Task: estimate the PBEsol result for a neutral Co vacancy in Ti5Co (P63/mmc) (36-atom cell) (remark: doubtful: the average over energy may be far from the value at the Fermi level itself, and can even change the other way).
Answer: density of states within about 0.4 eV of the Fermi energy 1.276 states/eV per atom

Task: estimate the PBEsol result for AlZr2Sc (P4/mmm, No. 123).
Answer: density of states within about 0.4 eV of the Fermi energy 0.935 states/eV per atom, G_VRH 50.96 GPa, Young's modulus (Voigt–Reuss–Hill average) 129.2 GPa, c11 142.5 GPa, c12 74.39 GPa and c13 66.35 GPa

Q: What does LDA give for L12 Ru3Nb?
A: The density of states within about 0.4 eV of the Fermi energy is 1.117 states/eV per atom.

Q: What does PBEsol give for NiCrLa2O6 (R-3, No. 148)?
A: The density of states within about 0.4 eV of the Fermi energy is 0.430 states/eV per atom, the spin polarization ratio near the Fermi energy is 90.94 %, the maximum local spin moment is 2.076 Bohr magnetons and the mixing energy relative to LaNiO3 and LaCrO3 in the R-3c structure is -6.452 meV per atom.

Task: estimate the PBEsol result for MoPt6Pd (P4/mmm).
Answer: density of states within about 0.4 eV of the Fermi energy 0.966 states/eV per atom

Task: estimate the WC result for a gold-for-iridium substitution in CuIr2Zr (P4/mmm, No. 123) (doped with 25% gold).
Answer: density of states within about 0.4 eV of the Fermi energy 0.298 states/eV per atom

Task: estimate the HSE06 result for Au3RhIr3La8 (R-3m, No. 166).
Answer: density of states within about 0.4 eV of the Fermi energy 0.463 states/eV per atom

Q: What does HSE06 give for Zr2S3 (P-31c)?
A: The density of states within about 0.4 eV of the Fermi energy is 0.327 states/eV per atom.

Task: estimate the r2SCAN result for a bromine-for-selenium substitution (site 1 of 3) in W3TaS2Se6 (Pmm2, No. 25) (sublattice concentration 1/12).
Answer: density of states within about 0.4 eV of the Fermi energy 0.243 states/eV per atom

Task: estimate the HISS result for neutral antisite scandium on the strontium sublattice (site 2 of 2) in Ta2ScSr3O9 (P-3m1, No. 164) (supercell of 30 atoms).
Answer: density of states within about 0.4 eV of the Fermi energy 0.145 states/eV per atom

Q: What does r2SCAN give for PtSiGe (P4/mmm, No. 123)?
A: The density of states within about 0.4 eV of the Fermi energy is 0.323 states/eV per atom.

Q: What does HISS give for a neutral Ga vacancy in Sc2Ga2Al (P4/mbm) (30-atom cell)?
A: The density of states within about 0.4 eV of the Fermi energy is 0.335 states/eV per atom.

Task: estimate the TM result for a cadmium-for-indium substitution (next to 4 Ag and 8 Ti) in In3AgTi4 (Fmmm, No. 69) (sublattice concentration 1/12).
Answer: density of states within about 0.4 eV of the Fermi energy 1.043 states/eV per atom

Task: estimate the r²SCAN+SOC result for a tungsten-for-titanium substitution in GaInTi2 (P4/mmm, No. 123) (sublattice concentration 1/16).
Answer: density of states within about 0.4 eV of the Fermi energy 0.630 states/eV per atom

Task: estimate the LDA result for NiAs-type CuSn.
Answer: density of states within about 0.4 eV of the Fermi energy 0.349 states/eV per atom

Q: What does HSE06 give for Bi2NiZr4 (I4/mcm, No. 140)?
A: The density of states within about 0.4 eV of the Fermi energy is 0.662 states/eV per atom.